Calculated properties

With PBEsol+U+V (U and V by linear response), we obtain for Fe$_{2}$P$_{2}$O$_{7}$ (C2/m, #12) a highest PBEsol+U+V on-site magnetic moment of 3.46 μ_B.

With PBEsol+U+V (U and V by linear response), we obtain for Cs$_{2}$CrI$_{4}$ (Cmce, #64) (element: Cr) a highest PBEsol+U+V on-site magnetic moment of 3.82 μ_B.